Simulation summary

Formula  Symmetry  System  Functional  Remark  Result
Cu$_2$InGaO$_4$  P$\bar{3}$m1  ε_[1$\bar{1}$00] = -1.2%, uniaxial  MACE-MPA-0 (machine-learned potential)  -  E$_{strained}$ − E$_{unstrained}$ 0.746 meV atom⁻¹; uniaxial tensile stress (negative in compression) -1.524 GPa
Mo$_2$SSe$_3$  P3m1  ε$_{biax}$ = -0.75% in the (0001) plane  SevenNet-0+D3(BJ) (machine-learned potential)  -  E$_{strained}$ − E$_{unstrained}$ 1.556 meV atom⁻¹; average in-plane stress (tensile positive) -1.718 GPa
infinite-layer CaCoO$_2$  P4/mmm  ε_[100] = +1.6%, uniaxial  DFT (LDA)  doubtful: it includes the strain energy of another functional's geometry  E$_{strained}$ − E$_{unstrained}$ 7.958 meV atom⁻¹
SrCeO3  P3m1  -4.5% biaxial strain in the (0001) plane  PBE+U  -  E$_{strained}$ − E$_{unstrained}$ 52.19 meV atom⁻¹; average in-plane stress (tensile positive) -12.54 GPa
Zn$_3$PBi  Pmm2  ε$_{biax}$ = +2.4% in the (001) plane  MACE-MPA-0 (machine-learned potential)  -  E$_{strained}$ − E$_{unstrained}$ 2.917 meV atom⁻¹; average in-plane stress (tensile positive) 0.812 GPa
Sr$_5$Bi$_3$  P6$_3$/mcm  ε_[1$\bar{1}$00] = +2.25%, uniaxial  PET-OMAD-S (machine-learned potential)  -  E$_{strained}$ − E$_{unstrained}$ 3.362 meV atom⁻¹; uniaxial tensile stress (negative in compression) 1.236 GPa
Na$_6$SnWO$_8$  P2  +2.4% biaxial strain in (001), no Poisson relaxation  DFT-PBEsol  -  E$_{strained}$ − E$_{unstrained}$ 7.798 meV atom⁻¹; average in-plane stress (tensile positive) 3.978 GPa
LiAgF2  Cm  -2.4% uniaxial strain along [100], other dimensions held  PET-MAD-S 1.6 (machine-learned potential)  -  E$_{strained}$ − E$_{unstrained}$ 2.529 meV atom⁻¹; uniaxial tensile stress (negative in compression) -2.949 GPa
WMoS$_4$  -  free-standing 2D crystal, uniaxial Δa/a$_0$ = +1.6%, with a the shortest lattice vector  revPBE  -  E$_{strained}$ − E$_{unstrained}$ 2.680 meV atom⁻¹; σ$_{2D}$ (uniaxial, tensile positive) 1.900 N/m
LaLuAl$_2$O$_6$  I$\bar{4}$2m  ε$_{biax}$ = +2% in the (001) plane  DFT-PBEsol  -  E$_{strained}$ − E$_{unstrained}$ 7.966 meV atom⁻¹; average in-plane stress (tensile positive) 6.160 GPa
InAlPSb  R3m  ε$_{biax}$ = +4.5% in the (0001) plane  SevenNet-0 (machine-learned potential)  -  E$_{strained}$ − E$_{unstrained}$ 22.82 meV atom⁻¹; average in-plane stress (tensile positive) 2.838 GPa
InGa$_2$Al$_3$N$_6$  P3m1  ε$_{biax}$ = -0.8% in the (10$\bar{1}$0) plane  DFT (r2SCAN)  -  E$_{strained}$ − E$_{unstrained}$ 1.810 meV atom⁻¹; average in-plane stress (tensile positive) -3.178 GPa
Pb2OFCl  Cmme  +2.4% biaxial strain in the (001) plane  MACE-MPA-0 (machine-learned potential)  -  E$_{strained}$ − E$_{unstrained}$ 4.664 meV atom⁻¹; average in-plane stress (tensile positive) 1.329 GPa
tetragonal BaTiO3  P4mm  -1% biaxial strain in the (001) plane  rigid-ion Morse (force field)  doubtful  E$_{strained}$ − E$_{unstrained}$ 1.703 meV atom⁻¹; average in-plane stress (tensile positive) -2.176 GPa
Ta$_3$Nb$_4$Ru$_7$  P4mm  +2.25% biaxial strain in (001), no Poisson relaxation  PET-OMat-S (machine-learned potential)  -  E$_{strained}$ − E$_{unstrained}$ 23.28 meV atom⁻¹; average in-plane stress (tensile positive) 9.853 GPa
AuBr  -  sheet, +1% biaxial strain in its plane  DFT (r2SCAN)  -  E$_{strained}$ − E$_{unstrained}$ 0.430 meV atom⁻¹; avg. in-plane σ$_{2D}$ (tension > 0) 0.184 N/m
GeSiO$_4$  Cmmm  ε$_{biax}$ = +1.6% in the (001) plane  DFT-PBE  -  E$_{strained}$ − E$_{unstrained}$ 4.827 meV atom⁻¹; average in-plane stress (tensile positive) 5.562 GPa
calomel (dimercury dichloride)  -  ε$_{biax}$ = -2% in the (100) plane  r²SCAN+D3(BJ)  -  E$_{strained}$ − E$_{unstrained}$ 2.498 meV atom⁻¹; average in-plane stress (tensile positive) -0.741 GPa
MgZn$_2$O$_3$  Cm  ε$_{biax}$ = +0.75% in the (001) plane  rigid-ion Morse (force field)  -  E$_{strained}$ − E$_{unstrained}$ 0.641 meV atom⁻¹; average in-plane stress (tensile positive) 1.164 GPa
4H-gallium monoselenide  -  ε$_{biax}$ = -2.4% in the (0001) plane  PBE+D3(BJ)  -  E$_{strained}$ − E$_{unstrained}$ 10.40 meV atom⁻¹; average in-plane stress (tensile positive) -2.954 GPa
cristobalite-type boron orthophosphate  I$\bar{4}$  ε$_{biax}$ = -0.8% in the (001) plane  DFT-PBEsol  -  E$_{strained}$ − E$_{unstrained}$ 0.610 meV atom⁻¹; average in-plane stress (tensile positive) -0.665 GPa
Ta3WMo4N4  P4mm  +1.5% biaxial strain in the (001) plane  PET-MAD-S 1.6 (machine-learned potential)  -  E$_{strained}$ − E$_{unstrained}$ 9.229 meV atom⁻¹; average in-plane stress (tensile positive) 7.835 GPa
Zn2GeSiN4  P21  +3% biaxial strain in the (001) plane, other dimensions held  DFT-PBEsol  -  E$_{strained}$ − E$_{unstrained}$ 26.28 meV atom⁻¹; average in-plane stress (tensile positive) 12.39 GPa
AlV$_3$O$_6$  R3  uniaxially strained by +2.4% along [0001], zero transverse strain  SevenNet-0 (machine-learned potential)  -  E$_{strained}$ − E$_{unstrained}$ 4.474 meV atom⁻¹; uniaxial tensile stress (negative in compression) 5.841 GPa